Calculated properties

* K₂AgP (Cmcm): DFT-r2SCAN ionisation energy of a hydrogen-like donor 75.2 meV, donor Bohr radius 9.4 Å, static dielectric constant for point-charge screening 10.4
* Ga27As25N2 (P1): DFT-r2SCAN ionisation energy of a hydrogen-like donor 3.2 meV, donor Bohr radius 152.5 Å, static dielectric constant for point-charge screening 14.7